DFT results

Q: What does TASK give for an O vacancy defect near the polar-face SiO2/4H-SiC interface, model no. 3 (amorphous SiO2 on 4H-SiC(000-1) (C face), interface no. 2, 5.2 Å from the interface into the SiO2, site with 2 Si nearest neighbours) (remark: one site in one model; a metastable level in HSE06; not converged with the cell's size; the same calculation in HSE06 missed its lab check)?
A: The transition level above valence band of 4H-SiC (+2/+1) is 0.65 eV.